First-principles data

| crystal | space group | case | theory | remark | result |
|---|---|---|---|---|---|
| β-Si3N4 (0001) facet functionalized with NH2 at 6.0/nm² and NH at 6.0/nm² | - | surface N atom (bonded to 2 H and Si, and to C of the adsorbate; donating an H bond to N; 0.1 Å above the adsorbate-free surface's top heavy atom) beside intact adsorbed CH2, at a coverage of 0.67/nm² | r2SCAN on r2SCAN+rVV10 geometries | at best metastable, as a reacted form is lower | Bader charge of N (ground state) -1.45 e; Bader charge of N (with the core hole, counting its charge) -1.37 e |
| 4-layer WSe2 with AbA BcB CaC AcA stacking | - | site letters run upward through the stack, cations lowercase and anions uppercase | r2SCAN+rVV10 | - | lattice constant (fixed at the lone layer's) 3.303 Å |
| OH-terminated amorphous SiO2 (4.1 OH nm⁻²) | - | reaction O-H* + HfCp(NMe2)3 → O-Hf(C5H5)(NMe2)2* + HNMe2 (HfCp(NMe2)3 = (cyclopentadienyl)tris(dimethylamido)hafnium) at a full inhibitor layer of butanoic acid (bound by nPrCOOH + OH* → C4H7O2* + H2O; 3.4 per nm²), lateral cell area 1.45 nm², under 10 Pa of gas | transition-state theory on rev-vdW-DF2//r2SCAN+rVV10 | not checked against measurements; from a constrained structure, not a true saddle; one patch of a glass that a learned potential made; the slab has a lower form; with estimated vibrations | Arrhenius activation energy of the reaction from the adsorbed state (250 °C) 1.41 eV; log10 of the rate constant of the reaction from the adsorbed state in s⁻¹ (250 °C) -3.3; log10 of the reaction probability per collision (250 °C) -16.0 |
| L21 YAg2In | - | structure optimized with r2SCAN | r2SCAN + spin-orbit coupling | - | product ρλ of resistivity and mean free path (constant mean free path) 16.7 ×10⁻¹⁶ Ω m² |
| bare RuAl(110) | - | C atom (in C6H15NSi; bonded to H, N and 2 C; one of 2 alike) of reacted SiH3(NiPr2) (split into C6H15NSi (on Al and Ru) and 2 × H (on Ru)), coverage 1.00 per nm² | PBEsol ΔSCF on r2SCAN+rVV10 geometries | not checked against measurements; other products may be lower | core-level C 1s binding-energy shift (relative to C bonded to H, N and 2 C in gaseous SiH3(NiPr2), after adding the adsorbate-free surface's work function) -1.04 eV |
| a-InGaZnO4 cooled at a rate of 3 × 10¹² K/s | - | O atom (bonded to 1 In, 2 Ga and 1 Zn; 3.26 Å from the defect) at an O vacancy (charge 0; the missing O was bonded to 3 In; nearest metals In at 1.9 Å, In at 2.0 Å, In at 2.1 Å, Zn at 2.9 Å and Ga at 3.4 Å) | HSE06 on r2SCAN geometries | such values missed their lab check; a learned potential made the glass | quadrupole coupling C_Q of ¹⁷O 1.72 MHz |
| HfSi | Pnma | (210) surface, outer planes as cut: Hf2/Si2/Si2/Hf2 at depths of 0.0/0.2/1.9/2.0 Å, axes: 6.9 × 3.8 × 5.2 Å | optB88-vdW//rev-vdW-DF2 | not checked against measurements | surface energy 2.55 J/m2 |
| amorphous In-Ga-Zn oxide (In:Ga:Zn = 10:1:1) | - | In atom (bonded to 5 O; 3.47 Å from the defect) (the higher in coupling of 2 such) at interstitial H (charge -1; as a hydroxyl; nearest metals Zn at 2.5 Å, In at 2.6 Å, In at 2.6 Å, In at 3.0 Å and In at 3.3 Å) | HSE06 on r2SCAN geometries | such values missed their lab check, which had only other elements; a learned potential made the glass; it may ionize in a larger cell; metals trap two of the electrons, and in HSE06 such forms are almost never as stable as charge +1 | quadrupole coupling C_Q of ¹¹⁵In 198 MHz |